HSE06 (on a learned potential's structures, which DFT didn't relax again where its forces were small, with any size correction from that potential's own relaxations, and in HSE06's lattice) gives stetindite (cerium(IV) silicate) a HSE06 diffusion barrier for interstitial hydrogen along the most favourable path of 0.373 eV.

a search for hops corrected in HSE06 (with a learned potential, which alone relaxed some or all structures) predicts that calcite-type ScBO3 (space group R-3c) has a HSE06 diffusion barrier for interstitial hydrogen along the most favourable path of 0.845 eV.

a search for hops corrected in HSE06 (with a learned potential, which alone relaxed some or all structures) gives the calcium hafnium oxide Ca₂HfO₄ (space group Pbam) (ion: H, by: interstitial, directions: 1) a HSE06 diffusion barrier for interstitial hydrogen along the most favourable path of 0.438 eV.

a search for hops corrected in HSE06 (with a learned potential, which alone relaxed some or all structures) gives TbGeO3Cl (space group C2/m) (ion: H, by: interstitial, directions: 1) a HSE06 diffusion barrier for interstitial hydrogen along the most favourable path of 0.662 eV.

a search for hops corrected in HSE06 (with a learned potential, which alone relaxed some or all structures) predicts that pseudobrookite-type O₅Sc₂Ti (ion: H, by: interstitial, directions: 1) has a HSE06 diffusion barrier for interstitial hydrogen along the most favourable path of 0.595 eV.

HSE06 (on a learned potential's structures, which DFT didn't relax again where its forces were small, with any size correction from that potential's own relaxations, and in HSE06's lattice) gives ilmenite-type calcium stannate a HSE06 diffusion barrier for interstitial hydrogen along the most favourable path of 0.836 eV.